First-principles data

Calculations on tetragonal LaSF(001)/rhombohedral RbLaSe2(10-14) with r2SCAN+rVV10 yield a work of separation of 0.479 J/m², a shortest film–substrate distance of 3.04 Å and an interfacial dipole of 0.566 eV. With r2SCAN+rVV10, we obtain for tetragonal Zr3Te(100)/monoclinic Ba2ZnO3(001) (remark: this method failed a lab check: work of separation) a work of separation of 1.81 J/m².